Compound & Space group & System & Method & Remark & Result \\
\hline
O vacancy with added H and F near the interface of amorphous Al2O3 on β-Ga2O3(-201) & - & 1.1 Å into the β-Ga2O3 from interface 1 & r²SCAN & one site in one model; shallow levels aren't counted; its depth differs with its charge & stable charge across the gap of β-Ga2O3 2 e \\
Cl-doped 2H-WSe₂ (P63/mmc) with 1.56% of Se sites substituted (5.0×10²⁰ cm⁻³) & - & bulk layered crystal, periodic array of neutral dopants, at the undoped r2SCAN+rVV10 lattice, no spin-orbit coupling & LAK on r2SCAN+rVV10 geometries & the same calculation in HSE06 missed its lab check & optical effective mass (undoped host with as many electrons in rigid bands) 0.557 m_e; unscreened plasma energy (undoped host with as many electrons in rigid bands) 1.12 eV \\
a shorted capacitor of polar (Pca21) Hf0.5Zr0.5O2 (001) between Ti-ended TiN(111) electrodes & - & 8 cation planes thick, ordered alloy, rock-salt TiN strained to fit the film, abrupt single-domain model, polarization counted from cubic fluorite, with Al in place of the metal of the electrode's first plane at its top interface, polarized toward the top interface & LDA on r2SCAN+rVV10 geometries & not checked against measurements; electrons in the film probably pin an interface's barrier; the film became distorted at an interface; the reference film became distorted at an interface & shift of the top interface's electron barrier from the unmodified interface's -0.07 eV \\
elemental silicon & Fd3̄m, cubic & substitutional Cr on the Si site at the 90° Shockley partial dislocation, Burgers vector 1/6⟨112⟩, line along ⟨110⟩, glide plane (111), core structure: glide set, with the single-period reconstruction, one defect per 15.4 Å of line & r²SCAN & this method missed its lab check & binding energy to the dislocation (positive if they attract, Fermi level at mid-gap, charge -1 at the core and 0 in the bulk) 1.14 eV; binding energy to the dislocation (positive if they attract, charge 0) 1.02 eV; binding energy to the dislocation (positive if they attract, charge -1) 1.52 eV \\
substitutional Ti on Al sites at the Σ3 (111)[11̄0] STGB in CsCl-structured RuAl & - & 6.49 solute atoms per nm² & PBEsol + Landauer transport & the same calculation in r2SCAN missed its lab check on pure metals' clean boundaries; the solute hardly binds there; the solute's site lies off the boundary plane; may not be converged & specific resistance added to the clean boundary's -0.15 fΩ m²; specific resistance 1.35 fΩ m²; mean electron reflection probability 65.1 %; Landauer conductance per area 0.4822 ×10¹⁵ S/m² \\
SiH₂Cl on silicon-terminated CoSi₂(111) with a pre-existing N,N′-diisopropylacetamidinate (iPr-amd) coverage of 1.3 per nm² & - & 1.49 nm² cell, iPr-amd: N,N'-diisopropylacetamidinate & RPBE//rev-vdW-DF2 & the same calculation in rev-vdW-DF2 missed its lab check on clean surfaces & formation energy (against SiH4(g), HCl(g) and H2(g)) -0.34 eV \\
thermal ALD of Mo on Mo(111) using bis(ethylbenzene)molybdenum followed by HCOOH & - & doses: 10 Pa for 2 s then 100 Pa for 10 s, with 5 s purges, PhEt: ethylbenzene & a mean-field microkinetic model on rev-vdW-DF2 (worse than guessing on published processes) & this model missed its lab check; the precursor already loosens a ligand as it lands; the model has no sink for the precursor's carbon, so any that stays limits growth; saturation is unsure, as dense layers rebuild the surface; self-limited growth, with solid MoC favoured; growth that counts as self-limited may still rise with the dose & net Mo growth per cycle (300 °C) 28 atoms/nm²; net Mo growth per cycle (400 °C) 26 atoms/nm² \\
AlAs & F-43m & recoiling As atom, bonded to 4 Al, 144-atom cell at 0 K, kicked along [0.32 -0.48 1], 26° from pointing at a bonded neighbour, on a line that passes 1.1 Å from the Al atom 2.2 Å ahead & r2SCAN molecular dynamics & - & farthest excursion of the struck atom (after a recoil of 6.91 eV) 1.31 Å; farthest excursion of the struck atom (after a recoil of 8.29 eV) 1.50 Å; farthest excursion of the struck atom (after a recoil of 9.95 eV) 1.74 Å; farthest excursion of the struck atom (after a recoil of 11.9 eV) 2.15 Å; farthest excursion of the struck atom (after a recoil of 14.3 eV) 3.01 Å; farthest excursion of the struck atom (after a recoil of 17.2 eV) 3.62 Å \\
Zn_4/α-cristobalite SiO₂(101) with 4.9 single Si–OH groups per nm² & - & lowest flat-lying form & r2SCAN+rVV10 & the flat form isn't level & shortest Zn-Zn distance within the cluster 2.60 Å; shortest distance to a surface H atom 2.67 Å; net Bader charge on the cluster 0.16 e; net Hirshfeld spin moment on the cluster 0.0 μB; adhesion energy against the free cluster frozen in this shape (positive if bound) 0.70 eV \\
the reaction Ir(acac)(CO)2* → Ir(acac)(CO)* + CO* on Ir(111) precovered with 11.2 Al per nm² & - & 1.61 nm² cell, acac: acetylacetonate & harmonic transition-state theory on optB88-vdW//rev-vdW-DF2 & the same calculation in rev-vdW-DF2 missed its lab check on clean surfaces' barriers; the surface itself rearranges; the search may have missed a lower arrangement of the layer; a lower path, on which other bonds change too, may exist; DFT didn't follow the whole path; may be too fast, as any rise to the separated fragments isn't counted & log10 of the reaction probability per collision from the gas (300 °C) 0.0 \\
vanadium mononitride & P6̄m2, hexagonal & vacancy-mediated migration of Mg, on V's site, paired with a vacancy of V & r²SCAN & a structure wasn't relaxed in its final electronic state & Bader charge of Mg (in the lowest state) 1.70 e; magnetic moment of Mg (in the lowest state) 0.05 μB; relaxation volume (in the lowest state) 1.0 Å³; shortest Mg-N distance (in the lowest state) 2.07 Å; shortest Mg-V distance (in the lowest state) 2.62 Å \\
amorphous Si₃N₄ bearing NH₂ and NH, reconstructed and then loaded with 0.9 HCl per square nanometre & - & recoil ejection of SiCl from the surface, kick along the outward normal to the group SiCl as a whole, which has 3 Si-N bonds to the surface and whose Si lies 2.31 Å below the highest atom, 1.16 nm² cell at 0 K, one trajectory after a recoil of 31.97 eV, the departing fragment being the kicked atoms with any ligands that hung on them, less any that have broken away & r2SCAN molecular dynamics & a learned potential made the glass & rise of the departing fragment (at 5.5 fs) 0.53 Å; rise of the departing fragment (at 11.09 fs) 1.04 Å; rise of the departing fragment (at 16.8 fs) 1.51 Å; rise of the departing fragment (at 23.55 fs) 2.03 Å; rise of the departing fragment (at 30.45 fs) 2.54 Å; rise of the departing fragment (at 37.57 fs) 3.03 Å \\
gallium(III) nitride & - & Ca_{Ga}–Mn_{Ga} center, net spin 2 μB at charge +1 and 3 μB at charge 0 & HSE06 + one-dimensional multiphonon theory & such values missed their lab check badly, and real capture can be far faster & direct multiphonon capture cross-section at 300 K (hole capture at charge 0) 1.7e-14 cm²; direct multiphonon capture cross-section at 150 K (hole capture at charge 0) 2.2e-14 cm²; direct multiphonon capture cross-section at 450 K (hole capture at charge 0) 1.4e-14 cm²; direct multiphonon capture coefficient at 300 K (hole capture at charge 0) 1.7e-07 cm³/s; activation energy of the capture cross-section near 300 K (hole capture at charge 0) -0.01 eV \\
bare Ag(111) & - & ordered monolayer of the sulfonic acid C10H5F17O3S (R-SO3H → RSO3* + ½ H2, R = 1H,1H,2H,2H-perfluorodecyl), 2.78 molecules per nm², 1 per cell & BEEF-vdW on rev-vdW-DF2 geometries & this kind of calculation missed its lab check; such changes were mostly too negative & change in work function on coating 1.12 eV \\
surface reaction CH₃CHCH₂* → CH₂CHCH₂* + H* over PtSi(011), Si-terminated, axes b < a < c, with a preadsorbed Si density of 15.8 per nm² & - & 1.58 nm² cell & RPBE//rev-vdW-DF2 & the barrier may be too high, as the path starts above the reactants' lowest state; the surface itself rearranges; the search may have missed a lower arrangement of the layer & energy of the transition state relative to the gas-phase reactant 0.81 eV \\
Si–N bond-breaking reaction of Si(NHSiH₃)(NH₂)₂-NH₂ (a cluster representing silicon nitride) with F⁻ and NH₄⁺ in water & - & 3 further explicit waters, etchant at 1 mol/L, its parts already together, associative path & ωB97M-V/SMD//B3LYP-D4 & this method missed its lab check & electronic energy of the reactant complex relative to the separated reactants -37.1 kJ/mol; electronic energy of the first transition state relative to the separated reactants (Si-F forms) -20.9 kJ/mol; electronic energy of the intermediate relative to the separated reactants (adduct) -87.7 kJ/mol; electronic energy of the second transition state relative to the separated reactants (Si-N breaks) -49.0 kJ/mol; electronic energy of the product complex relative to the separated reactants -124.0 kJ/mol \\